DFT results

Ga-Zn-O in the amorphous phase (Ga:Zn at. ratio 1:5), Zn atom (with a share of the trapped electrons; neighbours O at 1.87 and 2.02 Å; nearest metal Zn at 2.44 Å; 3.09 Å from the defect) at interstitial H (charge -1; as a hydroxyl; nearest metals Zn at 2.4 Å, Zn at 2.5 Å, Zn at 2.5 Å, Zn at 2.8 Å and Zn at 3.1 Å) / DFT (r2SCAN) (remark: such values missed their lab check; a learned potential made the glass; it may ionize in a larger cell; metals trap two of the electrons, and in HSE06 such forms are almost never as stable as charge +1) / ⁶⁷Zn quadrupole coupling C_Q (eQV_zz/h) 36.1 MHz / η_Q 0.71
In-Zn-O in the amorphous phase (In:Zn at. ratio 1:2), Zn atom (bonded to 4 O; 1.89 Å from the defect) at an O vacancy (charge +2; the missing O was bonded to 2 In and 2 Zn; nearest metals Zn at 1.9 Å, In at 1.9 Å, Zn at 2.0 Å, In at 2.5 Å and Zn at 3.0 Å) / LAK on r2SCAN geometries (remark: such values missed their lab check; a learned potential made the glass) / ⁶⁷Zn quadrupole coupling C_Q (eQV_zz/h) -18.8 MHz
non-crystalline In–Ga–Zn oxide with [In]:[Ga]:[Zn] = 3:1:1, Zn atom (bonded to 4 O; 2.57 Å from the defect) at an O vacancy (charge +2; the missing O was bonded to 2 In and 2 Zn; nearest metals In at 2.0 Å, In at 2.2 Å, Zn at 2.6 Å, Zn at 2.9 Å and Zn at 3.1 Å) / DFT (r2SCAN) (remark: such values missed their lab check; a learned potential made the glass; includes a lasting rearrangement of the glass) / ⁶⁷Zn quadrupole coupling C_Q (eQV_zz/h) 27.7 MHz / η_Q 0.36
Ga-Zn-O in the amorphous phase (Ga:Zn at. ratio 1:2), Zn atom (with a share of the trapped electrons; neighbours O at 1.94, 2.00 and 2.21 Å; nearest metal Zn at 2.48 Å; 2.31 Å from the defect) at interstitial H (charge -1; as a hydroxyl; nearest metals Zn at 2.3 Å, Zn at 2.4 Å, Zn at 2.6 Å, Zn at 2.7 Å and Ga at 3.0 Å) / LAK on r2SCAN geometries (remark: such values missed their lab check; a learned potential made the glass; metals trap two of the electrons, and in HSE06 such forms are almost never as stable as charge +1; includes a lasting rearrangement of the glass) / ⁶⁷Zn quadrupole coupling C_Q (eQV_zz/h) 24.4 MHz / η_Q 0.53
In-Zn-O in the amorphous phase (In:Zn at. ratio 1:5), Zn atom (bonded to 5 O; to 4 O without the defect; 3.73 Å from the defect) at interstitial H (charge +1; as a hydroxyl; nearest metals Zn at 2.3 Å, Zn at 2.4 Å, Zn at 2.5 Å, Zn at 2.5 Å and Zn at 2.8 Å) / LAK on r2SCAN geometries (remark: such values missed their lab check; a learned potential made the glass) / ⁶⁷Zn quadrupole coupling C_Q (eQV_zz/h) -24.0 MHz
amorphous In-Ga-Zn oxide (In:Ga:Zn = 1:3:6), Zn atom (bonded to 4 O; 2.31 Å from the defect) at interstitial H (charge +1; as a hydroxyl; nearest metals Zn at 2.3 Å, Zn at 2.4 Å, Zn at 2.8 Å, Zn at 2.9 Å and In at 2.9 Å) / HSE06 on r2SCAN geometries (remark: such values missed their lab check; a learned potential made the glass; the sign means little, as η is near 1) / ⁶⁷Zn quadrupole coupling C_Q (eQV_zz/h) -15.6 MHz
amorphous In-Zn oxide (In:Zn = 1:3), Zn atom (bonded to 4 O at 1.93 to 2.02 Å), defect-free, quenched sample 6 / DFT (r2SCAN) (remark: such values missed their lab check; a learned potential made the glass) / ⁶⁷Zn quadrupole coupling C_Q (eQV_zz/h) 13.2 MHz / η_Q 0.81
amorphous In-Zn oxide (In:Zn = 2:1), Zn atom (bonded to 4 O; 2.37 Å from the defect) at interstitial H (charge -1; as H on metal; nearest metals Zn at 1.6 Å, Zn at 2.4 Å, In at 2.7 Å, In at 3.3 Å and In at 3.4 Å) / HSE06 on r2SCAN geometries (remark: such values missed their lab check; a learned potential made the glass; usually not the lowest form at this charge; the sign means little, as η is near 1) / ⁶⁷Zn quadrupole coupling C_Q (eQV_zz/h) 38.3 MHz